According to PBEsol, a W5Ag(0 1 0) slab [Cmmm, no. 65] (13.9-Å-thick slab) has a computed band-gap energy of 0.0 eV.

According to r²SCAN, a neutral Ag-on-P antisite in RhAgP2O8 [P-1] (36-atom cell) has a DOS within ~0.4 eV of EF of 0.265 states/eV per atom, a degree of spin polarisation around EF of -5.03 %, a total spin magnetic moment of the cell of 2.026 μB and a largest atomic spin magnetic moment of 0.599 μB.

According to EAM (force field), a TiPd4Al3(11-20) slab [R-3m, no. 166] (4.3-Å-thick slab) has a surface energy σ of 1.2 J/m2.

According to rev-vdW-DF2, a sheet of HfW2O8 [P-3m1] (1 layer) has a computed minimum direct band gap of 3.916 eV.

According to vdW-DF3-opt2, a (100) slab of SrTeO4 (approx. thickness 8 Å, Se instead of the outermost O) has an ionisation energy of 6.0 eV.

At the PBEsol level, a TaW4Mo(11-20) slab [P-3m1, no. 164] (11.2-Å-thick slab) shows a work function Φ of 4.8 eV.

According to PET-OMat-S (machine-learned potential), MgTiNi [P4/nmm, no. 129] has a G_Hill of 41.54 GPa, an aggregate Young's modulus Y (VRH) of 104.4 GPa, a single-crystal elastic constant C11 of 141.8 GPa, a single-crystal elastic constant C12 of 56.55 GPa, a single-crystal elastic constant C13 of 49.27 GPa and a single-crystal elastic constant C33 of 80.30 GPa.

According to r²SCAN, a Te dopant on a S site (next to 2 Cd and 2 Zn) in Cd3Zn3S2Se4 [Pm, no. 6] (1-in-4 replacement) has a ΔE_sub of 1.0 eV.